Calculated properties

With TASK, we obtain for a (010) film of FrNa2Bi (about 8 Å thick (on the ordered crystal's own axes), with K for the outermost Na) an E_vac − E_CBM of 0.42 eV.

Calculations on Ba₄InO(001) (No. 88) (d_slab = 4.5 Å) with r²SCAN yield a surface formation energy of 0.34 J m-2.